{"formula": "(001)-oriented polar orthorhombic Hf0.5Zr0.5O2 (space group Pca2_1) between short-circuited oxygen-terminated IrO2(100) electrodes", "case": "8 cation planes thick, ordered alloy, rutile IrO2 strained to fit the film, abrupt single-domain model, polarization counted from cubic fluorite, with 1 O removed for each outermost cation at its top interface, polarized toward the top interface, at the interface that the polarization points away from", "xc": "r2SCAN+rVV10", "remark": "not checked against measurements; some inner layers became tetragonal or distorted; an electrode reconstructed; the film reconstructed here", "vertical distance between the outermost film cations and the electrode's surface plane [angstrom]": 1.70, "first-layer buckling of the electrode [angstrom]": 0.35, "areal charge density σ of the nearer electrode half from Bader analysis [e/nm²]": -0.89, "average net Bader charge of the outermost O in the film [e]": -1.09, "furthest extent of the film's oxygen beyond its last cation layer towards the electrode [angstrom]": 1.48}
{"formula": "(001)-oriented polar orthorhombic Hf0.5Zr0.5O2 (space group Pca2_1) between short-circuited oxygen-terminated RuO2(100) electrodes", "case": "8 cation planes thick, ordered alloy, rutile RuO2 strained to fit the film, abrupt single-domain model, polarization counted from cubic fluorite, with 1/2 N added for each outermost cation at its top interface, polarized away from the top interface, at the interface that the polarization points away from", "xc": "r2SCAN+rVV10", "remark": "not checked against measurements; the film reconstructed here", "vertical distance between the outermost film cations and the electrode's surface plane [angstrom]": 1.85, "first-layer buckling of the electrode [angstrom]": 0.62, "areal charge density σ of the nearer electrode half from Bader analysis [e/nm²]": -0.95, "average net Bader charge of the outermost N in the film [e]": -0.14, "average net Bader charge of the outermost O in the film [e]": -0.97, "furthest extent of the film's nitrogen beyond its last cation layer towards the electrode [angstrom]": 1.77}
{"formula": "wurtzite-phase Al0.75Y0.25N (0001) layer between two grounded Ta-terminated TaC (111) contacts", "case": "t = 8 cation layers, cation-ordered alloy (minority species in zigzag chains), TaC (B1) strained to lattice-match the film, abrupt monodomain model, P directed away from this interface", "xc": "r2SCAN+rVV10", "remark": "not checked against measurements; the electrode is strained by up to 6.2%", "vertical distance between the outermost film cations and the electrode's surface plane [angstrom]": 2.64, "first-layer buckling of the electrode [angstrom]": 0.05, "areal charge density σ of the nearer electrode half from Bader analysis [e/nm²]": 4.01, "average net Bader charge of the outermost N in the film [e]": -2.13, "furthest extent of the film's nitrogen beyond its last cation layer towards the electrode [angstrom]": 0.64}
{"formula": "metal–ferroelectric–metal stack (P4mm PbTiO3 (001) film, VN (001) electrodes, short-circuited)", "case": "16 cation planes thick, ending in TiO2 below and PbO above, rock-salt VN strained to fit the film, abrupt single-domain model, polarized toward the top interface, at the interface that the polarization points away from", "xc": "r2SCAN+rVV10", "remark": "not checked against measurements; the electrode is strained by up to 5.3%", "vertical distance between the outermost film cations and the electrode's surface plane [angstrom]": 2.38, "first-layer buckling of the electrode [angstrom]": 0.39, "areal charge density σ of the nearer electrode half from Bader analysis [e/nm²]": 1.51, "average net Bader charge of the outermost O in the film [e]": -1.21, "furthest extent of the film's oxygen beyond its last cation layer towards the electrode [angstrom]": 0.36}
{"formula": "(001)-oriented polar orthorhombic Hf0.5Zr0.5O2 (space group Pca2_1) between short-circuited tantalum-terminated TaN(111) electrodes", "case": "8 cation planes thick, ordered alloy, rock-salt TaN strained to fit the film, abrupt single-domain model, polarization counted from cubic fluorite, with 1/2 N added for each outermost cation at its top interface, polarized away from the top interface, at the interface that the polarization points away from", "xc": "r2SCAN+rVV10", "remark": "not checked against measurements; an electrode reconstructed", "vertical distance between the outermost film cations and the electrode's surface plane [angstrom]": 2.91, "first-layer buckling of the electrode [angstrom]": 0.10, "areal charge density σ of the nearer electrode half from Bader analysis [e/nm²]": 9.66, "average net Bader charge of the outermost N in the film [e]": -1.71, "average net Bader charge of the outermost O in the film [e]": -1.33, "furthest extent of the film's nitrogen beyond its last cation layer towards the electrode [angstrom]": 1.56}
{"formula": "short-circuited Mo(110)/wurtzite Al0.67Sc0.33N(0001)/Mo(110) capacitor", "case": "8 cation planes thick, ordered alloy with zigzag chains of the rarer cation, bcc Mo strained to fit the film, abrupt single-domain model, with Sc in place of all the outermost cations at its top interface, polarized toward the top interface, at the interface that the polarization points away from", "xc": "r2SCAN+rVV10", "remark": "not checked against measurements", "vertical distance between the outermost film cations and the electrode's surface plane [angstrom]": 2.56, "first-layer buckling of the electrode [angstrom]": 0.29, "areal charge density σ of the nearer electrode half from Bader analysis [e/nm²]": 3.54, "average net Bader charge of the outermost N in the film [e]": -2.01, "furthest extent of the film's nitrogen beyond its last cation layer towards the electrode [angstrom]": 0.88}
{"formula": "short-circuited Pt(111)/wurtzite Al0.67Sc0.33N(0001)/Pt(111) capacitor", "case": "8 cation planes thick, ordered alloy with zigzag chains of the rarer cation, fcc Pt strained to fit the film, abrupt single-domain model, with Sc in place of all the outermost cations at its top interface, polarized toward the top interface, at the interface that the polarization points away from", "xc": "r2SCAN+rVV10", "remark": "not checked against measurements", "vertical distance between the outermost film cations and the electrode's surface plane [angstrom]": 2.58, "first-layer buckling of the electrode [angstrom]": 0.38, "areal charge density σ of the nearer electrode half from Bader analysis [e/nm²]": 0.73, "average net Bader charge of the outermost N in the film [e]": -1.81, "furthest extent of the film's nitrogen beyond its last cation layer towards the electrode [angstrom]": 0.52}
{"formula": "a shorted capacitor of wurtzite Al0.67Sc0.33N (0001) between Ti-ended TiN(111) electrodes", "case": "8 cation planes thick, ordered alloy with zigzag chains of the rarer cation, rock-salt TiN strained to fit the film, single domain, with 1/3 O added for each outermost cation at its top interface, polarized toward the top interface, at the interface that the polarization points away from", "xc": "r2SCAN+rVV10", "remark": "not checked against measurements; the electrode is strained by up to 5.6%", "vertical distance between the outermost film cations and the electrode's surface plane [angstrom]": 2.46, "first-layer buckling of the electrode [angstrom]": 0.08, "areal charge density σ of the nearer electrode half from Bader analysis [e/nm²]": 5.91, "average net Bader charge of the outermost N in the film [e]": -2.18, "furthest extent of the film's nitrogen beyond its last cation layer towards the electrode [angstrom]": 0.86}
{"formula": "a shorted capacitor of wurtzite Ga0.67Sc0.33N (0001) between Al-ended IrAl(001) electrodes", "case": "8 cation planes thick, ordered alloy with zigzag chains of the rarer cation, CsCl-type IrAl strained to fit the film, abrupt single-domain model, at the interface that the polarization points toward", "xc": "r2SCAN+rVV10", "remark": "not checked against measurements", "vertical distance between the outermost film cations and the electrode's surface plane [angstrom]": 2.68, "first-layer buckling of the electrode [angstrom]": 0.15, "areal charge density σ of the nearer electrode half from Bader analysis [e/nm²]": 0.78, "average net Bader charge of the outermost N in the film [e]": -1.66, "furthest extent of the film's nitrogen beyond its last cation layer towards the electrode [angstrom]": -0.54}
{"formula": "shorted capacitor of polar (Pca21) Hf0.5Zr0.5O2 (001) on Ti-ended TiN(111) and under Ir(111)", "case": "8 cation planes thick, ordered alloy, rock-salt TiN and fcc Ir strained to fit the film, abrupt single-domain model, polarization counted from cubic fluorite, polarized away from the top interface, at the interface that the polarization points toward", "xc": "r2SCAN+rVV10", "remark": "not checked against measurements; the top electrode is strained by up to 6.9%; the film became distorted at an interface; the film reconstructed here", "vertical distance between the outermost film cations and the electrode's surface plane [angstrom]": 2.66, "first-layer buckling of the electrode [angstrom]": 0.15, "areal charge density σ of the nearer electrode half from Bader analysis [e/nm²]": 5.92, "average net Bader charge of the outermost O in the film [e]": -1.42, "furthest extent of the film's oxygen beyond its last cation layer towards the electrode [angstrom]": 1.56}
{"formula": "short-circuited Cr(111)/wurtzite AlN(0001)/Cr(111) capacitor", "case": "8 cation planes thick, bcc Cr strained to fit the film, abrupt single-domain model, at the interface that the polarization points away from", "xc": "r2SCAN+rVV10", "remark": "not checked against measurements; an electrode reconstructed", "vertical distance between the outermost film cations and the electrode's surface plane [angstrom]": 2.19, "first-layer buckling of the electrode [angstrom]": 0.08, "areal charge density σ of the nearer electrode half from Bader analysis [e/nm²]": 4.68, "average net Bader charge of the outermost N in the film [e]": -2.20, "furthest extent of the film's nitrogen beyond its last cation layer towards the electrode [angstrom]": 0.75}
{"formula": "shorted MIM structure with rhodium-terminated RhAl(001) plates and a (001)-oriented P4mm KNbO3 insulator", "case": "16 cation planes thick, ending in NbO2 below and KO above, CsCl-type RhAl strained to fit the film, abrupt single-domain model, polarized toward the top interface, reached by spontaneous reversal from the opposite polarity, at the interface that the polarization points toward", "xc": "r2SCAN+rVV10", "remark": "not checked against measurements; the electrode is strained by up to 5.6%", "vertical distance between the outermost film cations and the electrode's surface plane [angstrom]": 2.51, "first-layer buckling of the electrode [angstrom]": 0.20, "areal charge density σ of the nearer electrode half from Bader analysis [e/nm²]": 0.46, "average net Bader charge of the outermost O in the film [e]": -1.13, "furthest extent of the film's oxygen beyond its last cation layer towards the electrode [angstrom]": 0.20}
{"formula": "wurtzite-phase AlN (0001) layer between two grounded Ti-terminated TiN (111) contacts", "case": "8 cation planes thick, rock-salt TiN strained to fit the film, abrupt single-domain model, with 1/3 N removed for each outermost cation at its top interface, polarized toward the top interface, at the interface that the polarization points away from", "xc": "r2SCAN+rVV10", "remark": "not checked against measurements", "vertical distance between the outermost film cations and the electrode's surface plane [angstrom]": 2.62, "first-layer buckling of the electrode [angstrom]": 0.00, "areal charge density σ of the nearer electrode half from Bader analysis [e/nm²]": 5.23, "average net Bader charge of the outermost N in the film [e]": -2.28, "furthest extent of the film's nitrogen beyond its last cation layer towards the electrode [angstrom]": 0.58}
{"formula": "short-circuited Ru(0001)/HfO2(111)/Ru(0001) capacitor with a polar Pca2_1 film", "case": "8 cation planes thick, hcp Ru strained to fit the film, abrupt single-domain model, polarization counted from cubic fluorite, at the interface that the polarization points toward", "xc": "r2SCAN+rVV10", "remark": "not checked against measurements", "vertical distance between the outermost film cations and the electrode's surface plane [angstrom]": 2.80, "first-layer buckling of the electrode [angstrom]": 0.16, "areal charge density σ of the nearer electrode half from Bader analysis [e/nm²]": -0.78, "average net Bader charge of the outermost O in the film [e]": -1.27, "furthest extent of the film's oxygen beyond its last cation layer towards the electrode [angstrom]": 0.79}
{"formula": "a shorted capacitor of polar (Pca21) ZrO2 (111) between Ru(0001) electrodes", "case": "6 cation planes thick, hcp Ru strained to fit the film, abrupt single-domain model, polarization counted from cubic fluorite, with 1/2 F added for each outermost cation at its top interface, polarized away from the top interface, at the interface that the polarization points toward", "xc": "r2SCAN+rVV10", "remark": "not checked against measurements", "vertical distance between the outermost film cations and the electrode's surface plane [angstrom]": 2.80, "first-layer buckling of the electrode [angstrom]": 0.15, "areal charge density σ of the nearer electrode half from Bader analysis [e/nm²]": -0.72, "average net Bader charge of the outermost O in the film [e]": -1.27, "furthest extent of the film's oxygen beyond its last cation layer towards the electrode [angstrom]": 0.79}
{"formula": "short-circuited V(001)/KNbO3(001)/V(001) capacitor with a tetragonal P4mm film", "case": "16 cation planes thick, ending in NbO2 below and KO above, bcc V strained to fit the film, abrupt single-domain model, polarized away from the top interface, at the interface that the polarization points toward", "xc": "r2SCAN+rVV10", "remark": "not checked against measurements; the electrode is strained by up to 5.8%", "vertical distance between the outermost film cations and the electrode's surface plane [angstrom]": 1.92, "first-layer buckling of the electrode [angstrom]": 0.00, "areal charge density σ of the nearer electrode half from Bader analysis [e/nm²]": 4.05, "average net Bader charge of the outermost O in the film [e]": -1.26, "furthest extent of the film's oxygen beyond its last cation layer towards the electrode [angstrom]": -0.04}
{"formula": "short-circuited Mo(110)/HfO2(001)/Mo(110) capacitor with a polar Pca2_1 film", "case": "8 cation planes thick, bcc Mo strained to fit the film, abrupt single-domain model, polarization counted from cubic fluorite, with 1/2 O added and 1/2 H added for each outermost cation at its top interface, polarized toward the top interface, at the interface that the polarization points away from", "xc": "r2SCAN+rVV10", "remark": "not checked against measurements", "vertical distance between the outermost film cations and the electrode's surface plane [angstrom]": 2.78, "first-layer buckling of the electrode [angstrom]": 0.27, "areal charge density σ of the nearer electrode half from Bader analysis [e/nm²]": 3.01, "average net Bader charge of the outermost O in the film [e]": -1.25, "furthest extent of the film's oxygen beyond its last cation layer towards the electrode [angstrom]": 1.47}
{"formula": "a shorted capacitor of polar (Pca21) Hf0.5Zr0.5O2 (111) between Ir(111) electrodes", "case": "6 cation planes thick, ordered alloy, fcc Ir strained to fit the film, abrupt single-domain model, polarization counted from cubic fluorite, with 1/2 O added and 1/2 H added for each outermost cation at its top interface, polarized toward the top interface, at the interface that the polarization points away from", "xc": "r2SCAN+rVV10", "remark": "not checked against measurements", "vertical distance between the outermost film cations and the electrode's surface plane [angstrom]": 2.96, "first-layer buckling of the electrode [angstrom]": 0.13, "areal charge density σ of the nearer electrode half from Bader analysis [e/nm²]": 0.91, "average net Bader charge of the outermost O in the film [e]": -1.21, "furthest extent of the film's oxygen beyond its last cation layer towards the electrode [angstrom]": 1.03}
{"formula": "short-circuited capacitor of tetragonal P4mm BaTiO3(001) with O-terminated RuO2(110) electrodes", "case": "11 cation planes thick, ending in TiO2, rutile RuO2 strained to fit the film, abrupt single-domain model, polarity named as it started, at the interface that the polarization points toward", "xc": "r2SCAN+rVV10", "remark": "not checked against measurements; the film didn't stay uniform, so its phase and any polarization are only the starting ones", "vertical distance between the outermost film cations and the electrode's surface plane [angstrom]": 1.63, "first-layer buckling of the electrode [angstrom]": 0.06, "areal charge density σ of the nearer electrode half from Bader analysis [e/nm²]": -1.01, "average net Bader charge of the outermost O in the film [e]": -1.13, "furthest extent of the film's oxygen beyond its last cation layer towards the electrode [angstrom]": 0.73}